compound	symmetry	functional	result
Li2ZnO2	P-4m2	a calculation of effective masses (r²SCAN on HSE06's structure, without spin-orbit coupling)	⟨m_h*⟩ 1.66 m0; electron density-of-states effective mass 0.49 m0; effective electron mass m_n* in the direction of lowest mass 0.50 m0; effective electron mass m_n* in the direction of largest mass 0.51 m0; vertical energy gap from the conduction band edge to the next band up 2.51 eV; m*_DOS,h 3.39 m0
KAgSe	P4/nmm	a calculation of effective masses (r²SCAN on HSE06's structure, without spin-orbit coupling)	⟨m_h*⟩ 0.95 m0; electron density-of-states effective mass 0.19 m0; effective electron mass m_n* in the direction of lowest mass 0.19 m0; effective electron mass m_n* in the direction of largest mass 0.23 m0; vertical energy gap from the conduction band edge to the next band up 2.14 eV; m*_DOS,h 3.31 m0
Cd3Se2Br2	Pmc21	r²SCAN+D4, averaged at 300 K	⟨m_h*⟩ 0.82 m0
PtSeS	F-43m	r²SCAN+rVV10, averaged at 300 K	⟨m_h*⟩ 2.542 m0
Bi2Ag3K3	R-3m	r²SCAN+rVV10, averaged at 300 K	⟨m_h*⟩ 0.82 m0
perovskite CrInO3	-	r²SCAN+U, averaged at 300 K	⟨m_h*⟩ 3.50 m0
ThNI	R-3m	r²SCAN+rVV10, averaged at 300 K	⟨m_h*⟩ 1.02 m0
AgP8I	Pc	r²SCAN, averaged at 300 K	⟨m_h*⟩ 0.39 m0
Ga2BeO4	P-3m1	r²SCAN, averaged at 300 K	⟨m_h*⟩ 1.30 m0
Zn2LiNaSb2	I-42d	r²SCAN, averaged at 300 K	⟨m_h*⟩ 0.28 m0
Ba3Sc2O5Te	P4/mmm	r²SCAN, averaged at 300 K	⟨m_h*⟩ 0.788 m0
Mg5Sb2Te2	R-3m	r²SCAN, averaged at 300 K	⟨m_h*⟩ 0.73 m0
SrLaAlSnO6	R3	a calculation of effective masses (r²SCAN on HSE06's structure, without spin-orbit coupling)	⟨m_h*⟩ 1.76 m0; electron density-of-states effective mass 0.51 m0; effective electron mass m_n* in the direction of lowest mass 0.44 m0; effective electron mass m_n* in the direction of largest mass 0.57 m0; vertical energy gap from the conduction band edge to the next band up 0.80 eV; m*_DOS,h 4.13 m0
AlCuSi2As4	Pc	a calculation of effective masses (r²SCAN on HSE06's structure, without spin-orbit coupling)	⟨m_h*⟩ 0.68 m0; electron density-of-states effective mass 0.83 m0; effective electron mass m_n* in the direction of lowest mass 0.23 m0; effective electron mass m_n* in the direction of largest mass 1.77 m0; vertical energy gap from the conduction band edge to the next band up 0.48 eV; m*_DOS,h 0.86 m0
ZnSrO2	Pnma	a calculation of effective masses (r²SCAN on HSE06's structure, without spin-orbit coupling)	⟨m_h*⟩ 2.32 m0; electron density-of-states effective mass 0.34 m0; effective electron mass m_n* in the direction of lowest mass 0.31 m0; effective electron mass m_n* in the direction of largest mass 0.39 m0; vertical energy gap from the conduction band edge to the next band up 1.70 eV; m*_DOS,h 7.33 m0
CsCuTe	P63/mmc	r²SCAN+rVV10, averaged at 300 K	⟨m_h*⟩ 0.43 m0